Calculated properties

r²SCAN+rVV10 gives the reaction 2 C2H5S* → C4H10S* + S* at a full inhibitor layer of ethanethiol (bound by EtSH → C2H5S* + ½ H2; 5.0 per nm²) on bare TiN(100) slab (1.78 nm² surface unit cell) a S-C distance at the transition state (a bond that the reaction breaks) of 2.59 Å, a lower bound on the transition state's imaginary frequency of 430 cm-1 and a zero-point correction to the activation barrier of -0.06 eV. r²SCAN+rVV10 gives the reaction [C5H6O2]H* + Ru(acac)2(CO)2 → [C5H6O2]Ru(acac)(CO)2* + Hacac (Ru(acac)2(CO)2 = bis(acetylacetonato)dicarbonylruthenium) at a full inhibitor layer of acetylacetone (enol) (bound by Hacac → C5H7O2* + ½ H2; 2.5 per nm²) on bare Ru(0001) (1.57 nm² cell) (remark: an unconfirmed saddle) a Bader charge of the reacting H atom at the transition state of 0.62 e and a Bader charge of the reacting Ru atom at the transition state of 1.36 e. ωB97M-V//r²SCAN+rVV10 predicts that the reaction O-[C6H15Si]* + Hf(NMe2)4 → O-Hf(NMe2)3* + [C6H15Si]NMe2 (Hf(NMe2)4 = tetrakis(dimethylamido)hafnium) at a full inhibitor layer of butyl(dimethylamino)dimethylsilane (bound by SiMe2(nBu)(NMe2) + H* → SiC6H15* + C2H7N; 2.5 per nm²) on amorphous HfO2 with 6.7 OH per nm² (1.19 nm² cell) (remark: not checked against measurements; from a constrained structure, not a true saddle; one patch of a glass that a learned potential made) has a transition-state energy (relative to the separated reactants) of 3.12 eV and an activation barrier (from the adsorbed state) of 3.96 eV. rev-vdW-DF2//r²SCAN+rVV10 gives the reaction O-H* + CoCp(CO)2 → O-Co(CO)2* + CpH (CoCp(CO)2 = dicarbonyl(cyclopentadienyl)cobalt) at a full inhibitor layer of acetic acid (bound by AcOH + OH* → C2H3O2* + H2O; 3.4 per nm²), less one molecule per cell, on amorphous SiO2 surface with an OH density of 4.1 nm⁻² (1.45 nm² surface unit cell) (remark: not checked against measurements; one patch of a glass that a learned potential made; the slab has a lower form) a transition-state energy (relative to the separated reactants) of 1.45 eV, an activation barrier (from the adsorbed state) of 2.06 eV, a shift of the transition-state energy by the inhibitor (inhibited less uninhibited surface, each at its best site) of 0.29 eV, a reaction energy (from the separated reactants to the adsorbed products) of 0.66 eV and a reaction energy (from the separated reactants to the separated products) of 1.36 eV. transition-state theory on rev-vdW-DF2//r²SCAN+rVV10 gives the reaction Ru(EtCp)2 → Ru(EtCp)* + EtCp* (Ru(EtCp)2 = bis(ethylcyclopentadienyl)ruthenium) at a full inhibitor layer of imidazole (bound by imidazole → C3H3N2* + ½ H2; 6.1 per nm²), less one molecule per cell, on bare Cu(111) (1.48 nm² cell, gas at 10 Pa) (remark: not checked against measurements; a surface atom is drawn up, over an unknown barrier; from a constrained structure, not a true saddle; its electronic state is in doubt; the final products' energy is unknown; with estimated vibrations) a log10 of the net rate per site in s⁻¹, ignoring competing reactions (150 °C) of -45.6, a log10 of the net rate per site in s⁻¹, ignoring competing reactions (250 °C) of -37.0 and a log10 of the net rate per site in s⁻¹, ignoring competing reactions (350 °C) of -31.1. transition-state theory on optB88-vdW//r²SCAN+rVV10 predicts that the reaction [C6H13S]* + HfCp(NMe2)3 → NMe2* + [C6H13S]Hf(C5H5)(NMe2)2 (HfCp(NMe2)3 = (cyclopentadienyl)tris(dimethylamido)hafnium) at a full inhibitor layer of hexanethiol (bound by HexSH → C6H13S* + ½ H2; 6.1 per nm²) on pristine W(110) (lateral cell area 1.48 nm², under 10 Pa of gas) (remark: not checked against measurements; from a constrained structure, not a true saddle; with estimated vibrations) has a log10 of the rate constant of the reaction from the adsorbed state in s⁻¹ (250 °C) of -133.6.